DFT results

crystal, symmetry, system, theory, remark, result
ZrTa2C3, Immm, "(010) surface, 9.1 Å film", LDA, -, DOS within ~0.2 eV of E_F 0.207 states/eV per atom
Zr2Au, "I4/mmm, #139", -, r2SCAN+rVV10, doubtful, DOS within ~0.2 eV of E_F 0.440 states/eV per atom
LiFe6Ge4(0001), "R-3m, #166", d_slab = 6.4 Å, PBEsol, -, DOS within ~0.2 eV of E_F 0.752 states/eV per atom; maximum local spin moment 1.998 μB
LuNi4As2(001), "P4_2/mnm, #136", d_slab = 7.4 Å, PBEsol, -, DOS within ~0.2 eV of E_F 0.895 states/eV per atom
gamma′-Pt3Al, -, -, RPBE, -, DOS within ~0.2 eV of E_F 0.661 states/eV per atom; mean Fermi velocity ⟨v_F⟩ 3.873 10⁵ m/s
NbReSi, P-62m, "(10-10) surface, 17.8 Å film", RPBE, -, DOS within ~0.2 eV of E_F 0.567 states/eV per atom
YSc, P-6m2, "(11-20) surface, 10.3 Å film", PBE, -, DOS within ~0.2 eV of E_F 1.980 states/eV per atom
WRuN(100), "P4/nmm, #129", d_slab = 7.1 Å, PBE, -, DOS within ~0.2 eV of E_F 0.660 states/eV per atom
CaF2-type CoSi2, -, -, PBE, -, DOS within ~0.2 eV of E_F 0.339 states/eV per atom; mean Fermi velocity ⟨v_F⟩ 7.525 10⁵ m/s
LiGeSi(11-20), "R3m, #160", d_slab = 5.8 Å, PBE, -, DOS within ~0.2 eV of E_F 0.267 states/eV per atom
AgPt3Au2(100), "C2, #5", d_slab = 9.3 Å, PBEsol, -, DOS within ~0.2 eV of E_F 0.855 states/eV per atom
E-phase TiNiSi(100), -, d_slab = 12.2 Å, PBEsol, -, DOS within ~0.2 eV of E_F 0.557 states/eV per atom